| Crystal | Symmetry | Functional | Remark | Mixing enthalpy with respect to Imm2 InTiF5 and Imm2 InZrF5 [meV per atom] |
|---|---|---|---|---|
| ordered InZr0.5Ti0.5F5 | No. 8 | HSE06 | doubtful: it includes the strain energy of another functional's geometry | -1.395 |